First-principles data

non-crystalline In–Ga–Zn oxide with [In]:[Ga]:[Zn] = 3:1:1, In atom (bonded to 5 O; 3.96 Å from the defect) at an O vacancy holding one H (charge +1; as H on metal; the missing O was bonded to 2 In and 1 Ga; nearest metals Ga at 1.6 Å, In at 2.2 Å, In at 2.6 Å, In at 3.2 Å and In at 3.6 Å) by HSE06 on r2SCAN geometries (remark: such values missed their lab check, which had only other elements; a learned potential made the glass) -> quadrupole coupling C_Q of ¹¹⁵In 324 MHz
pyridine adsorbed on Ge(100)-(2×1), with one OH and one H on each dimer, and every OH on the same side of the row, coverage 0.78 per nm², intact by r2SCAN+rVV10 -> net Bader charge on the adsorbate 0.06 e, vacuum level shift on adsorption -0.47 eV
alpha-MoTe2, B incorporated on the Te sublattice (B_Te) by r2SCAN+rVV10 (remark: this charge state isn't settled) -> Bader charge of the B atom (defect charge +1) -0.51 e
the aqueous reaction H2O + GeF3(SnH3) → GeF3(OH) + SnH4, undissociated molecules at 1 mol/L in pure water, no explicit solvent by ωB97M-V/SMD//B3LYP-D4 (remark: checked against only a few measurements) -> Gibbs energy of reaction at 25 °C 50.0 kJ/mol, electronic energy of reaction 69.4 kJ/mol
TiSi2 (Fddd, #70), freestanding nanowire (growth direction [100], diameter 0.95 nm), with a the shortest axis and c the longest, 24 atoms per repeat, as Ti8Si16 by RPBE on rescaled r2SCAN geometries (remark: partly reconstructed from the ideal cut; functionals differ widely on its moments; its moments gain little, and may vanish with more k-points) -> largest atomic magnetic moment 0.18 μB, lowest atomic magnetic moment (negative if opposed to the largest) -0.02 μB, net sum of the atomic magnetic moments (per 24-atom cell) 0.42 μB
amorphous oxide of In and Zn in the atomic ratio 1:2, In atom (bonded to 5 O; 2.23 Å from the defect) at an O vacancy (charge +2; the missing O was bonded to 2 In and 2 Zn; nearest metals In at 2.2 Å, Zn at 2.3 Å, Zn at 2.4 Å, In at 2.6 Å and Zn at 3.4 Å) by r²SCAN (remark: such values missed their lab check, which had only other elements; a learned potential made the glass; includes a lasting rearrangement of the glass) -> quadrupole coupling C_Q of ¹¹⁵In -186 MHz, field-gradient asymmetry η 0.81
Ru(10-15)-mediated conversion of the SiOC(CH3)(CHC(CH3)(O)) adsorbate to acetylacetonate and Si adspecies, acac: acetylacetonate by RPBE//rev-vdW-DF2 (remark: not checked against measurements) -> reaction energy (each species adsorbed separately) -0.47 eV
Si3Ge in the P-4m2 structure with 1.04% substitution of Si by In (3.8×10²⁰ cm⁻³), ordered alloy, periodic array of neutral dopants, site beside 2 Si and 2 Ge, at the undoped r2SCAN lattice, site symmetry mm2, no spin-orbit coupling by LAK on r2SCAN geometries (remark: not checked against measurements; another form is close in energy, and other methods may prefer it) -> energy of the conduction valley at 0.33 of the way from Γ to Z relative to the band edge (undoped host) 0.156 eV, change on doping in the energy of the conduction valley at 0.33 of the way from Γ to Z relative to the band edge 0.005 eV